tetragonal Ti2PdCu (#123) by AM05 → mean density of states in a window of roughly ±0.2 eV centred on EF 1.337 states/eV per atom, average band velocity magnitude at EF 2.563 10⁵ m/s
hexagonal Sc2MoB6 (#191) by rSCAN → mean density of states in a window of roughly ±0.2 eV centred on EF 0.152 states/eV per atom